Computed values

According to r2SCAN+rVV10 with HSE06 band edges, monoclinic LaSb3Te6 (space group P21/m, monoclinic) has a p-type pinning energy E_pin(p) − E_VBM of -0.20 eV and an n-type Fermi-level limit below the conduction band edge of 0.31 eV.

According to r2SCAN with HSE06 band edges, tetragonal Na2HgO2 (space group I4/mmm, tetragonal) (remark: only lower bounds) has a p-type pinning energy E_pin(p) − E_VBM of -0.08 eV and an n-type Fermi-level limit below the conduction band edge of -0.45 eV.

At the r2SCAN with HSE06 band edges level, monoclinic CaAl2SiO6 (space group Cc, monoclinic) shows a p-type pinning energy E_pin(p) − E_VBM of 2.24 eV and an n-type Fermi-level limit below the conduction band edge of 2.21 eV.

At the r2SCAN with HSE06 band edges level, tetragonal BeGeAs2 (space group I-42d, tetragonal) shows a p-type pinning energy E_pin(p) − E_VBM of -0.46 eV and an n-type Fermi-level limit below the conduction band edge of 0.12 eV.

According to r2SCAN+rVV10 with HSE06 band edges, cubic Ca2AuSb (space group Fm-3m, cubic) has a p-type pinning energy E_pin(p) − E_VBM of -0.50 eV and an n-type Fermi-level limit below the conduction band edge of 0.01 eV.

According to r2SCAN+rVV10 with HSE06 band edges, monoclinic Cu2MgSiTe3S (space group Cm, monoclinic) has a p-type pinning energy E_pin(p) − E_VBM of -0.13 eV and an n-type Fermi-level limit below the conduction band edge of 1.02 eV.

At the r2SCAN with HSE06 band edges level, Lu5GaS9 (space group P-1) shows a p-type pinning energy E_pin(p) − E_VBM of 0.70 eV and an n-type Fermi-level limit below the conduction band edge of 0.15 eV.

According to r2SCAN with HSE06 band edges, tetragonal CaMg3SiN4 (space group I41/a, tetragonal) has a p-type pinning energy E_pin(p) − E_VBM of 0.98 eV and an n-type Fermi-level limit below the conduction band edge of 0.14 eV.

According to r2SCAN with HSE06 band edges, rhombohedral Sr2CuO2Br (space group R-3m, rhombohedral) (remark: only lower bounds) has a p-type pinning energy E_pin(p) − E_VBM of 0.46 eV and an n-type Fermi-level limit below the conduction band edge of 1.20 eV.

According to r2SCAN with HSE06 band edges, trigonal Rb2TbYO4 (space group P-3m1, trigonal) (remark: only lower bounds) has a p-type pinning energy E_pin(p) − E_VBM of 0.37 eV and an n-type Fermi-level limit below the conduction band edge of 1.32 eV.

At the r2SCAN+rVV10 with HSE06 band edges level, orthorhombic BaHgSe2 (space group Pmc21, orthorhombic) shows a p-type pinning energy E_pin(p) − E_VBM of 0.04 eV and an n-type Fermi-level limit below the conduction band edge of 0.00 eV.

According to r2SCAN+rVV10 with HSE06 band edges, monoclinic BaAgScSe3 (space group P21/m, monoclinic) has a p-type pinning energy E_pin(p) − E_VBM of -0.38 eV and an n-type Fermi-level limit below the conduction band edge of 0.42 eV.